formula	space group	case	method	remark	formation energy [eV per atom]	observed
orthorhombic Ti3Sn	-	-	r2SCAN+D3(BJ)+SOC	doubtful: it includes the strain energy of another functional's geometry	-0.4	-
CdSnS2	P63mc	-	PET-MAD-S 1.6 (machine-learned potential)	-	-0.5	-
CaBi2O6	P-31m, #162	-	DFT (r2SCAN)	-	-1.5	-
ordered YGa2Sc0.5Al0.5N4	Amm2, #38	-	rSCAN	doubtful: it includes the strain energy of another functional's geometry	-1.1	-
LaCoAs2	P4/nmm, #129	-	DFT (r2SCAN)	doubtful	-0.9	-
VPt2SSe5	Cm	-	DFT-LDA	doubtful: it includes the strain energy of another functional's geometry	-0.5	-
Ti3NiPt3Bi4	Cm	-	DFT (r2SCAN)	-	-0.5	-
CaPdCd	Pnma, #62	-	DFT (PBEsol)	-	-0.6	-
ScCu5	P6/mmm, #191	-	DFT-LDA	-	-0.1	-
RbScTe2	R-3m, #166	-	DFT (r2SCAN)	-	-1.5	-
TaMnPt2	I4/mmm, #139	-	BEEF-vdW	doubtful: it includes the strain energy of another functional's geometry	-0.5	-
Hf5Ru4Co	P4/mmm, #123	-	OFR2	doubtful: it includes the strain energy of another functional's geometry	-0.7	-
Ta2Nb2CrN5	I4mm	-	DFT (PBEsol)	not the ground state	-1.0	-
CaAlGeO4F	C2/c, #15	-	hybrid DFT (HSE06)	-	-2.8	-
MgHg2Se3	Imm2, #44	-	hybrid DFT (HSE06)	-	-0.7	-
HfZrS4	Cm	-	DFT (PBEsol)	doubtful: it includes the strain energy of another functional's geometry	-1.7	-
BaIr2Sn2	Fddd, #70	-	r2SCAN+D3(BJ)	-	-0.4	-
RhAl3	P63/mmc, #194	-	optB86b-vdW	doubtful: it includes the strain energy of another functional's geometry	-0.6	-
TlCdF2Br	P4mm, #99	2D form, 1 layer	r2SCAN+rVV10	-	-1.7	-
BaTa2As2O11	R-3m, #166	-	DFT (PBEsol)	-	-2.3	-
ordered Mg0.2Cd0.4Hg0.4Se	I-4m2, #119	-	hybrid DFT (HSE06)	doubtful: it includes the strain energy of another functional's geometry	-0.7	-
RbKSe5	Cm, #8	-	DFT (r2SCAN)	-	-0.7	-
ordered SiSe0.25S0.75	C2, #5	-	rVV10	-	-0.4	-
CaNi2Ga	P63/mmc, #194	-	DFT (PBEsol)	-	-0.4	-
Sc3Hf5N8	R-3m, #166	-	DFT (PBEsol)	-	-2.0	-
Ag2B2SSe3	P1	-	DFT (PBEsol)	-	-0.1	-
Hf5TaC6	C2/m	-	PET-OMAD-S (machine-learned potential)	-	-1.0	-
ScHfCu	I4mm, #107	-	PET-MAD-S 1.6 (machine-learned potential)	-	-0.1	-
GeO2	C2/m	-	optPBE-vdW	-	-1.7	GeO2 (phase not stated): formation enthalpy = -538 kJ/mol, or -1.86 eV/atom (298 K)
BaCuAg2In	I4mm, #107	-	DFT (r2SCAN)	-	-0.2	-
Y3Zn2Ga	P4/mmm, #123	-	PET-OMAD-S (machine-learned potential)	-	-0.5	-
Mn6Fe2Co3Ge	Amm2, #38	-	DFT (r2SCAN)	doubtful: it includes the strain energy of another functional's geometry	-0.1	-